When SnO2 (space group P42/mnm) (rutile-type structure, in tension along [001], other stresses relaxed) is calculated with DFT-r2SCAN (remark: not checked against measurements; approximate; only a few wavevectors were tested), the ideal strength (true stress, limited by phonon instability) is 34.4 GPa and the tensile ε$_{eng}$ at instability onset is 20.3 %.